Simulation summary

RPBE-D3(0) on r²SCAN+rVV10 geometries gives one NO molecule on unsupported graphene containing a single-hexagon pore of six vacant sites (dissociated and chemisorbed) (remark: one such state, which may not be the lowest; the spin state depends on the k-mesh) a size of the largest atomic moment that opposes the main one (in its PAW sphere) of 0.51 μB and a size of the largest atomic moment (in its PAW sphere) of 0.51 μB.
rev-vdW-DF2 on r²SCAN+rVV10 geometries predicts that a single hydrogen atom on an unsupported h-BN monolayer missing one boron atom (where it lands) has a size of the largest atomic moment that opposes the main one (in its PAW sphere) of 0.52 μB and a size of the largest atomic moment (in its PAW sphere) of 0.52 μB.